compound, symmetry, system, method, remark, result
hafnium monosilicide (HfSi), Pnma, -, PBEsol + defect scattering theory, "not checked against measurements; this defect holds the excess only above a site fraction of about 1e-12 at 400 °C; only the initial slope, as a whole at.% may add far less; spin-orbit coupling would change it", "residual resistivity per at.% of excess Si (dilute limit, with Si on Hf's site as the compensating defect) 51.5 μΩ cm"
OH⁻-induced rupture of the Ge–Ge bond in the model SiGe cluster Ge(GeH3)(SiH3)(OH)-GeH3 in water, -, "3 extra explicit H2O, [etchant] = 1 M, associative pathway", ωB97M-V/SMD//B3LYP-D4, this method missed its lab check, electronic energy of the reactant complex relative to the separated reactants -53.9 kJ/mol; electronic energy of the first transition state relative to the separated reactants (Ge-O forms and H transfer) -27.4 kJ/mol; electronic energy of the first intermediate relative to the separated reactants (adduct) -37.4 kJ/mol; electronic energy of the second transition state relative to the separated reactants (Ge-Ge breaks) -0.8 kJ/mol; electronic energy of the second intermediate relative to the separated reactants (with the bond broken and a new group on the center) -12.2 kJ/mol; electronic energy of the third transition state relative to the separated reactants (H transfer) 30.3 kJ/mol
a free-standing (001) film of 4 cation layers cut from brookite (Pbca) TiO2, -, "indexed on a 9.2 × 5.4 × 5.1 Å cell, bare", r2SCAN+rVV10, not checked against measurements, surface stress along the cell's 5.44 Å edge (positive if tensile) 1.80 N/m; surface stress perpendicular to the cell's 5.44 Å edge (positive if tensile) 1.40 N/m; magnitude of the shear surface stress along the cell's 5.44 Å edge 0.01 N/m
tantalum(III) nitride (TaN), Fm-3m, "random substitution of tantalum by silicon, c = 5.8/100 per lattice site, or 12% relative to Ta sites only, static ions, directional average", LDA + Kubo-Greenwood on PBEsol geometries, not checked against measurements; the perfect host distorts too; part may come from the host's own distortion; many defects may have changed form on relaxing, residual resistivity 120 μΩ cm; residual resistivity per defect concentration 21 μΩ cm per % of sites
tetragonal germanium(IV) oxide, -, "point defect Zn_Ge, ground-state structure at each charge state q", DD-r2SCAN, not checked against measurements, "relaxation volume (charge -1, Fermi level at the valence band top) 5.3 Å³; relaxation volume (charge -1, Fermi level at the conduction band bottom) -3.1 Å³"
substitutional Cl at the O site in a-InGaZnO with In:Ga:Zn = 1:3:6, -, "O site with Ga–O = 1.83 Å and Zn–O = 1.94, 1.94, 2.40 Å before defect formation", DFT-r2SCAN, a learned potential made the glass; not checked against measurements; one site in one model, "reaction energy of filling the O vacancy (negative if favourable) (from ½Cl2, charge 0 when empty and +1 when filled, Fermi level at the conduction band minimum) -1.62 eV; reaction energy of filling the O vacancy (negative if favourable) (from ½Cl2, charge +2 when empty and +1 when filled, Fermi level at the conduction band minimum) -1.70 eV"
gas-phase reaction Ti(NEtMe)4 + H2O → Ti(NEtMe)3(OH) + HNEtMe, -, -, transition-state theory on ωB97M-V//PBE0-D3(BJ), not checked against measurements; the barrier from the reactants' complex may be much higher, log10 of the rate per molecule in s⁻¹ under 100 Pa of the co-reactant (200 °C) 0.2; log10 of the rate per molecule in s⁻¹ under 100 Pa of the co-reactant (300 °C) 0.4; log10 of the rate per molecule in s⁻¹ under 100 Pa of the co-reactant (400 °C) 0.6
gas-phase oxidative addition Ir(MeCp) + HCl → IrH(MeCp)Cl, -, -, r2SCAN-D4//ωB97X-D3(BJ), the same calculation in ωB97M-V missed its lab check on transition metals' reaction enthalpies; strong spin-orbit coupling is left out, reaction enthalpy at 298 K -355.0 kJ/mol
alpha-aluminum(III) oxide, R-3c, "point defect Ni_Al, direction-averaged, q = +1, n_def = 1e20 cm⁻³, carrier-phonon scattering not included", PBEsol (partly with r2SCAN force constants) + T-matrix and Boltzmann transport, the same calculation in r2SCAN missed its lab check on dopants that give free carriers, lattice thermal conductivity at 300 K (with only the defect's mass change) 33.3 W/(m K)
"the aqueous conversion of [Mn(H3SiO4)(H2O)5]⁺ (octahedral, sextet, ligand bound by 1 O, protonated at O ×3) to [Mn(H3SiO4)(H2O)6]⁺ (pentagonal bipyramidal, sextet, ligand bound by 1 O, protonated at O ×3)", -, "balanced by liquid water; ligand, in any protonation state: silicate", r2SCAN-D4/SMD//B3LYP-D4 with no outer waters, not checked against measurements, standard Gibbs energy change at 25 °C 24.6 kJ/mol
gas-phase DEA reaction HfCl2I + e⁻ → HfClI + Cl⁻, -, -, ωB97M-V//ωB97X-D3(BJ), not checked against measurements; spin-contaminated, thermochemical threshold energy at 0 K 1.48 eV
lone copper atom on a free-standing one-layer 1H-MoSe2 membrane with one missing Se atom in the top face, -, -, rev-vdW-DF2 on r2SCAN+rVV10 geometries, not checked against measurements, barrier to pass through the sheet from where it lands (from above) 3.48 eV; barrier to pass through the sheet from where it lands (from below) 1.96 eV
wolfram (W), Im-3m, "P–vacancy complex, P adjacent to 14 W, relative to the vacancy-free host and P2 gas", PBEsol on rescaled r2SCAN geometries, not checked against measurements, solution energy (without zero-point energy) -0.15 eV; solution energy (with zero-point energy from r2SCAN) -0.14 eV
elemental silicon-I, -, "point defect Mn_i, charge +2, spin 5/2, about Td symmetry, nucleus: Si with 4 Si at 2.35 to 2.43 Å and 1 Mn at 2.48 Å, 2.48 Å from the atom with the most spin, mean of 4 alike", DFT-HSE06, -, net spin on the atom (in its Voronoi cell) 0.056 electrons; net s spin on the atom (in its PAW sphere) -0.002 electrons; net p spin on the atom (in its PAW sphere) 0.014 electrons; net d spin on the atom (in its PAW sphere) 0.005 electrons
gas-phase dissociative ionization e⁻ + AlMe(SiMe3) → Al(SiMe3) + CH3⁺ + 2 e⁻, -, -, CCSD(T)//ωB97X-D3(BJ), not checked against measurements, thermochemical threshold energy at 0 K 11.96 eV
amorphous In-Ga-Zn oxide (In:Ga:Zn = 3:1:2), -, "In atom (bonded to 5 O at 2.02 to 2.27 Å), defect-free, quenched sample 6", LAK on r2SCAN geometries, "such values missed their lab check, which had only other elements; a learned potential made the glass", quadrupole coupling C_Q of ¹¹⁵In -326 MHz
low-density amorphous structure of InGaZnO4 at 4.75 grams per cubic centimetre, -, "In atom (bonded to 5 O at 2.09 to 2.16 Å), quenched sample no. 6, free of defects", DFT-r2SCAN, "such values missed their lab check, which had only other elements; a learned potential made the glass", quadrupole coupling C_Q of ¹¹⁵In 203 MHz; field-gradient asymmetry η 0.89
gas-phase ligand exchange Ni(CH2CHCH2)Cp + Zn(C2H5)2 → Ni(C2H5)Cp + Zn(CH2CHCH2)(C2H5), -, -, ωB97X-D3(BJ), -, "activation entropy at 298 K and 1 bar (from separated reactants, singlet path) -207.8 J/(mol K); zero-point contribution to the activation enthalpy (from separated reactants, singlet path) 3.3 kJ/mol"
gas-phase DEA reaction CoHF + e⁻ → CoF⁻ + H, -, -, r2SCAN-D4//ωB97X-D3(BJ), not checked against measurements, thermochemical threshold energy at 0 K 1.32 eV
polar orthorhombic Hf0.5Zr0.5O2 (space group Pca2₁), -, "polar-phase (111) in-plane lattice, ε∥ = +2%, this phase in its lowest-energy epitaxial orientation, single quasirandom Hf16Zr16O64 supercell", r2SCAN+rVV10, -, effective coordination number of Hf 6.7; mean bond length of Hf 2.143 Å; effective coordination number of Zr 6.6; mean bond length of Zr 2.154 Å; effective coordination number of O 3.4; mean bond length of O 2.148 Å
initially clean InP(110) with 0.7 adsorbed HBr molecules per nm², -, "removal of one surface atom as InBr(g), lateral cell area of 1.47 nm²", rev-vdW-DF2//r2SCAN+rVV10, not checked against measurements; an upper bound, "removal energy (at the easiest site found, with any ligands taken from the surface) 2.24 eV"
elementary step SiCl2N(CH3)2* + * → SiClN(CH3)2* + Cl* on NiSi2(111) with Si termination, -, -, harmonic transition-state theory on optB88-vdW//rev-vdW-DF2, the same calculation in rev-vdW-DF2 missed its lab check on barriers, "log10 of the forward rate constant in s⁻¹ (200 °C) 4.1; log10 of the forward rate constant in s⁻¹ (300 °C) 5.3; log10 of the forward rate constant in s⁻¹ (400 °C) 6.2; log10 of the backward rate constant in s⁻¹ (300 °C, per site at unit coverages) 4.2"
fourth intermediate in the aqueous cleavage of the Si-N bond of Si(NH2)3-NHSiH3 (a cluster model of silicon nitride) by acetic acid, -, "3 further explicit waters, etchant at 1 mol/L, associative path; at this point: adduct", ωB97M-V/SMD//B3LYP-D4, -, Si-N Wiberg bond order (bond to the leaving group) 0.42; intrinsic atomic orbital charge on the central Si 1.71 e; intrinsic atomic orbital charge on the leaving N -0.92 e
dissociation step *Al(CH3)3I → *Al(CH3)2I + *CH3 on the (111) facet of Al3Sc terminated by both Al and Sc, -, -, r2SCAN+rVV10//rev-vdW-DF2, "the same calculation in rev-vdW-DF2 missed its lab check; an adsorbate has partly split; no saddle, as the path falls straight to the products", energy of the proposed path's top above the adsorbed reactant 0.46 eV